## NiPd2 (#139), ferromagnetic
HSE results
calculated energy gap: 0.00 eV

## CdMg4S2Se3 (I-4m2)
HSE results
calculated energy gap: 3.05 eV